DFT results

Ag-Sn compound AgSn₂ (space group Fm3̄m), constrained to the IrSn₂ lattice; revPBE (remark: without LO-TO splitting); highest optical phonon frequency at Γ 162 cm^-1
ordered Hg₀.₅Zn₀.₅Se (space group R3m), biaxially strained by -1% in the (0001) plane; Stillinger-Weber (force field) (remark: without LO-TO splitting); highest optical phonon frequency at Γ 320 cm^-1
In₂Ga₄N₃As₃ (space group P3m1); PET-OMat-S (machine-learned potential) (remark: without LO-TO splitting); highest optical phonon frequency at Γ 622 cm^-1
ordered In₀.₅Ga₀.₅P₀.₅As₀.₅ (space group R3m), +1.5% strain along the [0001] axis, no transverse cell relaxation; GFN1-xTB (tight binding) (remark: without LO-TO splitting); highest optical phonon frequency at Γ 306 cm^-1
Si5Ge3 (space group P-43m); SevenNet-0 (machine-learned potential) (remark: without LO-TO splitting); highest optical phonon frequency at Γ 368 cm^-1
SnHfSSe₃, sheet; r²SCAN (remark: without LO-TO splitting); highest optical phonon frequency at Γ 305 cm^-1
LiBiS₃ (lithium bismuth sulfide) (space group R3̄c); GGA-PBEsol (remark: without LO-TO splitting); highest optical phonon frequency at Γ 405 cm^-1
BC₂N (space group P222₁), -2.4% equibiaxial strain in (010), other strain components zero; GGA-PBE (remark: without LO-TO splitting); highest optical phonon frequency at Γ 1283 cm^-1
Ga₂AlAsSb₂ (space group Imm2); PET-MAD-S 1.6 (machine-learned potential) (remark: without LO-TO splitting); highest optical phonon frequency at Γ 344 cm^-1
Hf2TiS3Se3 (space group P3m1); MACE-MPA-0+D3(BJ) (machine-learned potential) (remark: without LO-TO splitting); highest optical phonon frequency at Γ 327 cm^-1
ordered Cd₀.₅Hg₀.₅S₀.₇₅Se₀.₂₅ (space group P3m1), biaxially strained by +2% in the (101̄0) plane; Stillinger-Weber (force field) (remark: without LO-TO splitting); highest optical phonon frequency at Γ 362 cm^-1
CdSiN₂ (space group R3m), biaxially strained by -1% in the (0001) plane; GGA-PBEsol (remark: without LO-TO splitting); highest optical phonon frequency at Γ 1073 cm^-1